First-principles data

| Formula | Space group | System | Method | Remark | Energy of substitution [eV] |
|---|---|---|---|---|---|
| Cu2ZnIn2S5 | P1 | Tl substituting for In (site 1 of 2), 1 in 8 | DFT (PBEsol) | - | 1.08 |
| La2AsSb | R-3m | Sn substituting for Sb, 1 in 7 | r2SCAN meta-GGA | - | 1.92 |
| diplatinum silicide (Pt2Si) | P31m | lithium incorporated on the silicon sublattice (9-fold site), 1 in every 9 substituted | PET-OMat-S (machine-learned potential) | - | 0.78 |
| dicalcium aluminate (Ca2Al2O5) | Ima2 | silver incorporated on the calcium sublattice, 1 in every 8 substituted | SevenNet-0 (machine-learned potential) | - | 6.28 |
| CdIn2O4 | I41/amd | Mg substituting for Cd, 1 in 4 | HSE06 hybrid DFT | - | -2.91 |
| TaCo2Cu | P4/mmm | Sc substituting for Ta, 1 in 8 | HSE06 hybrid DFT | - | -0.32 |
| In2Al3PAs4 | R3m | Mg substituting for In (site 2 of 2), 1 in 8 | r2SCAN+D3(BJ) | - | -0.09 |
| Ti5Mo3C2N2 | C2 | boron incorporated on the carbon sublattice (next to 3 Mo and 3 Ti), 1 in every 6 substituted | BEEF-vdW | - | 0.60 |
| Au5GaSn4 | P1 | As substituting for Sn (site 2 of 4), 1 in 12 | r2SCAN meta-GGA | - | 0.59 |
| Li2AgTlCl6 | R3 | indium incorporated on the thallium sublattice, 1 in every 4 substituted | DFT-LDA | doubtful: it includes the strain energy of another functional's geometry | -1.70 |
| Ta3Nb5P8 | Cm | Ge substituting for P (site 4 of 8), 1 in 16 | r2SCAN+SOC | doubtful: it includes the strain energy of another functional's geometry | 1.95 |
| TlO4Br | Pnma | Cd substituting for Tl, 1 in 4 | MACE-MPA-0 (machine-learned potential) | doubtful: it relaxed to a cell whose proportions differ from the given one's by over 8% | 0.08 |